compound & space group & case & method & remark & result \\
\hline
hexagonal C40 TiSi$_2$ (0001) & - & t$_{film}$ = 4.4 Å & PBEsol+DMFT & - & maximum long-time d-shell magnetic moment in the paramagnetic phase 0.171 Bohr magnetons; largest instantaneous d-shell moment m$_{inst}$ 1.646 Bohr magnetons; quasiparticle mass renormalization 1.113 \\
Sc2AgGa & P4/mmm & Sn substituting for Ga, 1 in 8 & GAM & doubtful: it includes the strain energy of another functional's geometry & substitution energy E$_{sub}$ 0.3 eV \\
CdZn$_2$S$_2$Se (11$\bar{2}$0) & R3m & t$_{film}$ = 9.8 Å & DFT-r2SCAN & - & VBM depth below vacuum 6.0 eV \\
Sc2CF2 & P-3m1 & sheet, 4 layers & HSE06+D3 & - & mean nearest-neighbour (NN) spacing 2.212 Å; vertical distance between the top and bottom atoms 25.32 Å; mean interlayer distance 6.851 Å \\
Hf$_2$TiS$_5$Se & - & $\mathrm{Sb_{Hf}}$ (next to 6 S) in a sheet, 25% Sb-doped & LAK & - & work function Φ 6.0 eV \\
Ti$_3$MoC$_4$ & I4/mmm & - & DFT-PBEsol & - & E$_f$ -0.8 eV/atom \\
Ti3C2N & C2/m & Zr substituting for Ti (site 2 of 2), 1 in 15 & DFT-r2SCAN & - & electronic density of states near the Fermi level (within about 0.4 eV) 0.253 states/eV per atom \\
CaPdO$_3$ & Cmcm & $\mathrm{S_{O}}$ (5-fold site), site fraction 1/30 & DFT-HSE06 & - & theoretical widest band gap in the vicinity of the Fermi level 2.377 eV; theoretical ε(lowest unoccupied) − ε(highest occupied) 2.377 eV \\